Calculated properties

Within r²SCAN+rVV10, a two-dimensional crystal of Zr2TiMoSe8 (C2/m, no. 12) (1 layer) is found to have a mean distance to the closest neighbouring atom of 2.590 angstrom, a vertical height h between the lowest and highest atoms of 3.235 angstrom, a unit cell dimension a of 7.223 angstrom and a b lattice parameter of 12.51 angstrom. Within r²SCAN, a CdSnZn2Te4(100) slab (I-4, no. 82) (13.0 Å film) (remark: doubtful: the cells may differ in a second way, such as a distortion that only some of them made, so their differences needn't come from the stated change) is found to have a γ_surf of 0.38 J m⁻². Within DD-RSH-CAM, a neutral Ga vacancy in AgGaGeSe4 (I-4) (56-atom cell) is found to have a computed max. energy gap near EF of 1.591 eV, a computed gap between the highest occupied and lowest unoccupied levels of 1.591 eV, a net spin magnetisation per cell of 1 μ_B and a maximum atom-resolved spin moment of 0.303 μ_B. In the lab, undoped AgGaGeSe4 (tetragonal) shows a band gap of 2.27 eV. Within GGA-PBEsol, a MgLaAg2(10-10) slab (P63/mmc, no. 194) (8.3 Å film) is found to have a work function of 3.24 eV.